α-cristobalite SiO2(101) with 4.9 single silanols per nm², band of the Ru-N stretch of NH bonded to N and Ru (one mode per cell) at the reacting site after the step O-Ru(EtCp)* + N2H4 → O-Ru(NHNH2)* + EtCpH (earlier: Ru(EtCp)(dmpd) binds at O-H and loses dmpd as Hdmpd; dmpd = 2,4-dimethylpentadienyl), 1.6 nm² cell / r2SCAN+rVV10 (remark: the product may have lower forms; less sure, as it couples to atoms that were held) / relative weight of the specified vibration in the band: 67 %